First-principles data

a (1 1 0)-oriented pyrite-type MgTe<sub>2</sub> surface [Pa-3] (Te-terminated, with Mg (out of Mg<sub>2</sub>Te<sub>2</sub>) and Te beneath, from the bulk band edges) was studied in DFT-HSE06, where its IP equals 5.73 eV.
Vac<sub>Se</sub> in monoclinic CdCu<sub>2</sub>GeSeS<sub>3</sub> [Cm] (at the chemical potential limit most favorable to the defect) was studied in r2SCAN with HSE06 band edges (remark: further charges may be stable), where its ΔH<sub>f</sub> (E<sub>F</sub> = E<sub>VBM</sub> + E<sub>g</sub>/2) equals 1.43 eV.